According to r2SCAN+rVV10, C17H10ClF4N3 [P-1] has a VB1–VB2 splitting of 0.17 eV. According to DFT-r2SCAN, LiSmO2 [P21/c] has a VB1–VB2 splitting of 0.17 eV. At the DFT-r2SCAN level, MoTe2O7 [P21/c, monoclinic] shows a VB1–VB2 splitting of 0.00 eV. According to DFT-r2SCAN, SrCd(SO4)2 [P-3] has a VB1–VB2 splitting of 0.00 eV. According to r2SCAN+rVV10, Tl3LaEr2Te6 [C2/m, monoclinic] has a VB1–VB2 splitting of 0.88 eV. At the r2SCAN+rVV10 level, elemental phosphorus [P-3m1, trigonal] shows a VB1–VB2 splitting of 1.48 eV. According to DFT-r2SCAN, HfS [I41md] has a VB1–VB2 splitting of 1.86 eV. At the DFT-r2SCAN level, Ce3GeO8 [I-42m, tetragonal] shows a VB1–VB2 splitting of 0.00 eV.